Relaxed structures from a DFT study of cleavage through a sheet of P on Ge sites in the (111) plane of Ge (Fd-3m); 1.79 P per nm² or 1 per 4 primitive cells of the plane, neutral cell, cut between atomic planes 2.46 Å apart

They can include metastable forms, forms that only their symmetry keeps from distorting, and reference structures, such as a clean host or a free molecule. Many lattices were held, and may come from another functional. Learned potentials proposed many of the starting structures, and made any amorphous part.

A slab (40 Ge atoms, net moment 6.4 μB), relaxed in r2SCAN with the first 8 atoms held:
40
Lattice="8.0341 0 0 4.017 6.9577 0 0 0 26.4" pbc="T T F"
Ge 0 0 12.81
Ge 4.017 0 12.81
Ge 2.009 3.479 12.81
Ge 6.026 3.479 12.81
Ge 2.009 1.16 13.63
Ge 6.026 1.16 13.63
Ge 4.017 4.638 13.63
Ge 8.034 4.638 13.63
Ge 2.009 1.16 6.253
Ge 6.026 1.16 6.253
Ge 4.017 4.638 6.253
Ge 8.034 4.638 6.253
Ge 4.017 2.319 7.024
Ge 8.034 2.319 7.024
Ge 6.026 5.798 7.024
Ge 10.043 5.798 7.024
Ge 4.017 2.319 9.524
Ge 8.034 2.319 9.524
Ge 6.026 5.798 9.524
Ge 10.043 5.798 9.524
Ge 0 0 10.334
Ge 4.017 0 10.334
Ge 2.009 3.479 10.334
Ge 6.026 3.479 10.334
Ge 2.009 1.16 16.105
Ge 6.026 1.16 16.105
Ge 4.017 4.638 16.105
Ge 8.034 4.638 16.105
Ge 4.017 2.319 16.915
Ge 8.034 2.319 16.915
Ge 6.026 5.798 16.915
Ge 10.043 5.798 16.915
Ge 4.017 2.319 19.416
Ge 8.034 2.319 19.416
Ge 6.026 5.798 19.416
Ge 10.043 5.798 19.416
Ge 0 0 20.187
Ge 4.017 0 20.187
Ge 2.009 3.479 20.187
Ge 6.026 3.479 20.187

A slab (40 Ge atoms), relaxed in r2SCAN with the first 8 atoms held:
40
Lattice="8.0341 0 0 4.017 6.9577 0 0 0 26.4" pbc="T T F"
Ge 4.015 0 12.809
Ge 8.032 0 12.809
Ge 6.024 3.479 12.809
Ge 10.041 3.479 12.809
Ge 2.007 1.159 13.629
Ge 6.024 1.159 13.629
Ge 4.015 4.638 13.629
Ge 8.032 4.638 13.629
Ge 2.135 1.226 5.802
Ge 8.161 4.705 5.802
Ge 6.25 1.28 6.812
Ge 4.241 4.759 6.812
Ge 4.042 2.324 7.049
Ge 8.341 2.49 6.965
Ge 10.068 5.803 7.049
Ge 6.333 5.968 6.965
Ge 4.019 2.317 9.545
Ge 8.009 2.3 9.469
Ge 6 5.779 9.469
Ge 10.045 5.795 9.545
Ge 6.027 3.476 10.347
Ge 10.025 3.465 10.341
Ge 8.017 6.944 10.341
Ge 4.018 6.954 10.347
Ge 2.005 1.164 16.089
Ge 6.043 1.176 16.098
Ge 8.031 4.643 16.089
Ge 4.034 4.655 16.098
Ge 4.012 2.323 16.891
Ge 10.037 5.802 16.891
Ge 8.06 2.341 16.971
Ge 6.052 5.82 16.971
Ge 3.97 2.297 19.384
Ge 9.996 5.775 19.384
Ge 7.706 2.135 19.475
Ge 5.697 5.613 19.475
Ge 9.797 3.341 19.63
Ge 7.789 6.82 19.63
Ge 5.874 3.397 20.63
Ge 11.9 6.875 20.63

A slab (39 Ge and 1 P atoms), relaxed in r2SCAN with the first 8 atoms held:
40
Lattice="8.0341 0 0 4.017 6.9577 0 0 0 26.4" pbc="T T F"
Ge 0 0 12.81
Ge 4.017 0 12.81
Ge 2.009 3.479 12.81
Ge 6.026 3.479 12.81
Ge 2.009 1.16 13.63
Ge 6.026 1.16 13.63
Ge 4.017 4.638 13.63
Ge 8.034 4.638 13.63
Ge 2.484 1.446 5.816
Ge 8.517 4.912 5.817
Ge 6.557 1.468 6.932
Ge 8.636 2.669 6.877
Ge 6.643 6.158 6.864
Ge 4.564 4.957 6.953
Ge 4.344 2.511 7.167
Ge 10.369 5.986 7.168
Ge 7.958 2.278 9.418
Ge 5.935 5.749 9.417
Ge 4.004 2.312 9.583
Ge 10.026 5.794 9.585
Ge 9.995 3.451 10.327
Ge 7.977 6.929 10.323
Ge 6.014 3.469 10.366
Ge 12.034 6.956 10.365
Ge 2.017 1.154 16.092
Ge 6.045 1.153 16.106
Ge 4.026 4.648 16.091
Ge 8.059 4.643 16.099
Ge 4.031 2.32 16.873
Ge 8.049 2.331 16.916
Ge 6.052 5.789 16.92
Ge 10.052 5.798 16.932
Ge 8.182 2.235 19.405
Ge 3.953 2.364 19.371
Ge 10.207 5.755 19.406
Ge 5.929 5.923 19.442
Ge 6.097 3.525 19.699
Ge 8.085 6.92 19.966
P 2.028 3.501 20.253
Ge 8.04 0.012 20.683

A slab (39 Ge and 1 P atoms), relaxed in r2SCAN with the first 8 atoms held:
40
Lattice="8.0341 0 0 4.017 6.9577 0 0 0 26.4" pbc="T T F"
Ge 4.016 0.001 12.81
Ge 8.033 0.001 12.81
Ge 6.025 3.48 12.81
Ge 10.042 3.48 12.81
Ge 2.008 1.161 13.63
Ge 6.025 1.161 13.63
Ge 4.016 4.64 13.63
Ge 8.033 4.64 13.63
Ge 2.121 1.244 5.79
Ge 8.162 4.696 5.79
Ge 6.224 1.276 6.775
Ge 4.238 4.767 6.81
Ge 6.329 5.975 6.942
Ge 8.314 2.483 6.972
Ge 4.025 2.33 7.052
Ge 10.055 5.802 7.052
Ge 4.019 2.312 9.548
Ge 8.014 2.309 9.474
Ge 5.983 5.775 9.452
Ge 10.036 5.806 9.548
Ge 8.032 0.004 10.348
Ge 6.027 3.477 10.348
Ge 10.029 3.472 10.342
Ge 8 6.939 10.343
Ge 2.027 1.163 16.087
Ge 6.025 1.161 16.089
Ge 4.02 4.642 16.103
Ge 8.045 4.655 16.087
Ge 4.026 2.314 16.948
Ge 8.046 2.328 16.888
Ge 6.041 5.808 16.935
Ge 10.042 5.811 16.948
P 8.047 2.328 19.227
Ge 4.037 2.455 19.437
Ge 5.936 5.748 19.421
Ge 10.169 5.75 19.437
Ge 4.036 0.012 19.596
Ge 9.901 3.398 20.439
Ge 8.057 0.188 20.453
Ge 6.198 3.407 20.453

A slab (39 Ge and 1 P atoms, net moment 1 μB), relaxed in r2SCAN with the first 8 atoms held:
40
Lattice="8.0341 0 0 4.017 6.9577 0 0 0 26.4" pbc="T T F"
Ge 0 0 12.81
Ge 4.017 0 12.81
Ge 2.009 3.479 12.81
Ge 6.026 3.479 12.81
Ge 2.009 1.16 13.63
Ge 6.026 1.16 13.63
Ge 4.017 4.638 13.63
Ge 8.034 4.638 13.63
Ge 2.557 1.499 5.802
Ge 8.585 4.973 5.803
Ge 8.699 2.722 6.837
Ge 6.695 6.205 6.831
Ge 6.624 1.52 6.96
Ge 4.622 5.003 6.968
Ge 4.399 2.558 7.177
Ge 10.424 6.032 7.18
Ge 7.948 2.28 9.406
Ge 5.936 5.757 9.406
Ge 4.008 2.323 9.579
Ge 10.031 5.803 9.583
Ge 9.991 3.456 10.318
Ge 7.979 6.938 10.318
Ge 8.021 0.004 10.37
Ge 6.014 3.481 10.371
Ge 2.014 1.141 16.095
Ge 6.044 1.146 16.105
Ge 4.02 4.636 16.087
Ge 8.062 4.643 16.096
Ge 4.026 2.314 16.88
Ge 8.048 2.329 16.912
Ge 6.041 5.768 16.928
Ge 10.058 5.79 16.941
Ge 8.188 2.254 19.407
Ge 3.958 2.361 19.37
Ge 10.199 5.774 19.407
Ge 5.947 5.951 19.449
Ge 6.099 3.548 19.697
Ge 8.095 6.935 20.093
P 2.04 3.516 20.251
Ge 8.04 0.023 20.675

A periodic cell of the crystal with a sheet of the guest (39 Ge and 1 P atoms), relaxed in r2SCAN with its height free:
40
Lattice="8.0341 0 0 4.017 6.9577 0 -4.017 2.3192 16.4091" pbc="T T T"
Ge 2.016 1.156 1.239
Ge 6.022 1.16 1.245
Ge 4.022 4.631 1.239
Ge 8.041 4.632 1.178
Ge 8.037 2.315 2.027
Ge 6.029 5.794 2.025
Ge 10.046 5.795 2.027
Ge 4.015 2.318 2.067
Ge 0.003 2.333 4.498
Ge 4.02 2.315 4.532
Ge 1.997 5.785 4.498
Ge 6.04 5.788 4.496
Ge 2.006 3.478 5.339
Ge 6.029 3.48 5.334
Ge 4.015 6.957 5.285
Ge 8.033 6.951 5.334
Ge 2.006 3.478 7.804
Ge 6.037 3.475 7.799
Ge 8.041 6.946 7.799
Ge 4.025 6.951 7.759
Ge -0.001 4.637 8.647
Ge 4.02 4.638 8.595
Ge 2.018 8.109 8.594
Ge 6.025 8.112 8.595
Ge 0.002 4.635 11.132
Ge 4.021 4.632 11.059
Ge 2.012 8.113 11.06
Ge 6.031 8.114 11.059
Ge 0.004 2.294 11.896
Ge 4.019 2.316 11.878
Ge 2.031 5.805 11.896
Ge 6.004 5.808 11.899
Ge 4.026 2.312 14.339
Ge 0.019 2.308 14.365
Ge 2.026 5.785 14.365
Ge 6.019 5.8 14.368
Ge -2.022 3.464 15.197
Ge 2.033 3.462 15.204
Ge 0.004 6.973 15.197
P 4.007 6.961 15.17
